DFT results

1. InGaZnO4 (amorphous), In atom (neighbours O at 2.10, 2.17, 2.19, 2.21, 2.25 and 2.34 Å; nearest metal Ga at 2.97 Å; 4.35 Å from the defect) at an O vacancy (charge +1; the missing O was bonded to 1 Ga and 2 Zn; nearest metals Ga at 1.7 Å, Zn at 2.1 Å, Zn at 2.4 Å, Ga at 3.2 Å and Ga at 3.4 Å): HSE06 on r²SCAN geometries (remark: a learned potential made the glass; it may ionize in a larger cell; this form is never the stable one in HSE06) atomic s spin population ρs in the PAW sphere 0.002 electrons, p spin population ρp inside the atom's PAW sphere 0.000 electrons, d component of the site-projected spin magnetisation (PAW sphere) 0.000 electrons